DFT results

Calculations on an unsupported 6-cation-layer ZrO2 (100) slab cleaved from the monoclinic P21/c phase (with 2 H2O taken up on each face per 28 Å² cell) with one-shot HSE06 on r2SCAN+rVV10 orbitals and geometries (remark: this method missed its lab check; sensitive to the arrangement of H; the k-mesh can miss a band edge) yield an ionization energy from the bulk VBM averaged over both surfaces of 7.52 eV.
With rev-vdW-DF2, we obtain for the dissociation step *CH3OH → *CH3 + *OH on the (100) facet of CoSi terminated by both Co and Si (remark: not checked against measurements) a ΔE_r (each adsorbed species calculated separately) of -1.03 eV.
Calculations on a two-atom system of uncharged Na and I in free space (lowest electronic state found, the interaction energy over the bare nuclei's repulsion) with scalar-relativistic r2SCAN (remark: not checked against measurements) yield a screening function at r = 0.5 Å of 0.0669, a screening function at r = 0.6 Å of 0.0469, a screening function at r = 0.7 Å of 0.0341, a screening function at r = 0.8 Å of 0.0243, a screening function at r = 0.9 Å of 0.0170 and a screening function at r = 1 Å of 0.0120.
With transition-state theory on rev-vdW-DF2//r2SCAN+rVV10, we obtain for the reaction HfCp(NMe2)3 → Hf(C5H5)(NMe2)2* + NMe2* (HfCp(NMe2)3 = (cyclopentadienyl)tris(dimethylamido)hafnium) on pristine Mo(110) (1.12 nm² cell, gas at 10 Pa) (remark: this method missed its lab check on sticking probabilities; crowded by its periodic images; with estimated vibrations) a log10 of the net turnover frequency in s⁻¹ at 150 °C, neglecting competing reactions of 4.1, a log10 of the net turnover frequency in s⁻¹ at 250 °C, neglecting competing reactions of 4.0, a log10 of the net turnover frequency in s⁻¹ at 350 °C, neglecting competing reactions of 3.7 and a log10 of the net turnover frequency in s⁻¹ at 450 °C, neglecting competing reactions of 3.3.
With rev-vdW-DF2, we obtain for a 5-atom Cu cluster on bare Si(100), with buckled dimers (p(2×2)) (lowest form found, unreacted with the surface) (remark: the same calculation in r2SCAN+rVV10 missed its lab check; rests on an intact structure that is metastable against reacting with the surface) an average adatom–adatom binding energy per atom of the cluster, isolated-adatom reference (positive = attractive) of 0.28 eV, an E_form per atom (vs. bulk metal) of 0.44 eV, a cluster binding energy per atom with respect to atoms in vacuum (> 0 if bound) of 3.16 eV and a fragmentation energy into adsorbed clusters of 3 and 2 atoms of 0.44 eV.
Calculations on the surface step CH3C(CH2)C(CH2)(CH3)O* + O* → CH3C(CH2)(O)C(CH2)CH2* + OH* on the (10-11) face of ruthenium with rev-vdW-DF2 yield a d(C–H) at the transition state for the bond being cleaved of 1.48 Å, a H-O bond length in the transition state (forming bond) of 1.39 Å, a modulus of the imaginary harmonic frequency of the transition structure on a rigid slab of 1456 cm^-1, a net Bader charge of the adsorbate at the transition state of -1.67 e and a ΔZPE‡ (forward) of -0.19 eV.
With PBE0-D3(BJ), we obtain for gaseous Te(SiH3)Cl a Te-Si bond distance, center to ligand of 2.498 Å, a Te-Cl bond distance, center to ligand of 2.345 Å, a central Te atomic charge from intrinsic atomic orbitals of 0.21 e and a Bader charge of the central Te atom of -0.02 e.
Calculations on the gas-phase reaction HfCpCl3 + cyclo[NHSiH2NHSiH2] → Hf(NHSiH2NHSiH2(cyclo[CHCHCHCHCH]))Cl3 (second reactant: a molecular model of a silazane ring of two Si; surface modeled: silicon nitride) with ωB97M-V//ωB97X-D3(BJ) (remark: another of the model's groups binds in the highest saddle, which may lie too low) yield a transmission coefficient κ (Eckart tunneling, highest TS, 100 °C) of 1, a transmission coefficient κ (Eckart tunneling, highest TS, 200 °C) of 1, a transmission coefficient κ (Eckart tunneling, highest TS, 300 °C) of 1 and a transmission coefficient κ (Eckart tunneling, highest TS, 400 °C) of 1.
Calculations on the second transition state in the aqueous cleavage of the Al-N bond of [Al(OH)3-NH2]⁻ (a cluster model of AlN in an alkali) by HF (3 further explicit waters, etchant at 1 mol/L, a path on which the metal first binds the new group; at this point: Al-N breaks) with ωB97M-V/SMD//B3LYP-D4 yield a Wiberg bond index of the Al–N bond to the leaving group of 0.09, a net atomic charge of the aluminum centre from intrinsic atomic orbitals of 1.51 e and a net atomic charge of the leaving N from IAO population analysis of -0.85 e.
With PBEsol on HSE06 geometries, we obtain for substitutional zinc on the indium site in bixbyite indium oxide (charge +1, spin 1, on the In site with 6 O at a mean 2.19 Å, about C2 symmetry, nucleus: In with 6 O at 2.13 to 2.29 Å, 4.79 Å from the atom with the most spin, mean of 2 alike) (remark: a lower, rearranged state exists; the sign means little, as η is near 1) a quadrupolar coupling constant C_Q of ¹¹⁵In of -93.9 MHz.
Calculations on polar o-Hf0.5Zr0.5O2 with 6.25% of the cations replaced by Ca and 3.12% of the O sites left vacant as compensation ((001) film at 0% biaxial strain, one quasi-random Hf15Zr15Ca2O62 cell, single domain, axis 1 the long one and 3 along the polarization as counted from fluorite) with DFT-LDA (remark: not checked against measurements) yield an elastic constant C11 of 373 GPa, an elastic constant C22 of 376 GPa, an elastic constant C33 of 378 GPa, an elastic constant C23 of 134 GPa, an elastic constant C13 of 134 GPa and an elastic constant C12 of 162 GPa.
With DFT (r2SCAN), we obtain for one additional H atom incorporated in an amorphous Ti42Si8N50 matrix (in one cell, at the highest saddle of the easiest endless path, with nearby atoms Ti 1.84, Ti 2.00, Ti 2.14 Å away) (remark: a learned potential made the glass) a H Bader charge of -0.48 e, a H partial volume (approx.) of 0.3 Å³, a change in the cell's magnetic moment on adding H of 1.42 μB and a max. host atom displacement (N moves most) of 0.43 Å.
With r2SCAN+rVV10, we obtain for GaN in the flat-layer P6_3/mmc-type hexagonal structure (planarity imposed), with Mg on 25% and Ta on 12.5% of cation sites (stress-free, one quasi-random Ga30Mg12Ta6N48 cell) an average Bader charge of Ga of 1.69 e, an average Bader charge of Ta of 2.54 e, an average Bader charge of Mg of 1.71 e and an average Bader charge of N of -1.80 e.
With DFT (r2SCAN), we obtain for an O atom (of a hydroxyl; neighbours Zn at 1.97 Å (which has 4 O), In at 2.29 Å (6 O), In at 2.50 Å (6 O); H at 0.987 Å; 0.99 Å from the defect) at interstitial H (charge -1; as a hydroxyl; nearest metals Zn at 2.2 Å, Zn at 2.3 Å, In at 2.5 Å, In at 2.6 Å and In at 2.7 Å) in amorphous InGaZnO4 (cooled at 270 K/ps) (remark: such values missed their lab check; a learned potential made the glass; metals trap two of the electrons, and in HSE06 such forms are almost never as stable as charge +1; includes a lasting rearrangement of the glass) a ¹⁷O NMR quadrupolar coupling parameter C_Q of -5.03 MHz and a η_Q of 0.62.
With PBE0-D3(BJ) on r2SCAN+rVV10 geometries, we obtain for the reaction Si-N + NH3 → Si-NH2 + H-N of one molecule with one Si-N bond in hydrogenated amorphous SiCN with 39 atomic percent hydrogen (simulated as Si36N22C28H54) (at one 1.77 Å bond picked as typical, with the attacked Si bonded to 1 N and 3 C, and the leaving N to 3 Si at angles of 113° and 119° to the bond) (remark: barely checked against measurements; the glass is a bond-switching model; probably about 0.2 eV too low, to judge by coupled cluster on molecules) a relative TS energy ΔE_TS (w.r.t. the gas-phase reactant and guest-free glass) of 1.87 eV and an activation energy E_a from the lowest-energy pre-reaction state at the bond of 2.30 eV.
Calculations on a Ga atom (bonded to 4 O at 1.84 to 1.92 Å) in gallium zinc oxide (amorphous, 1 Ga per 1 Zn) (defect-free, quenched sample 2) with HSE06 on r2SCAN geometries (remark: such values missed their lab check; a learned potential made the glass) yield a ⁷¹Ga quadrupolar coupling constant C_Q of 20.1 MHz.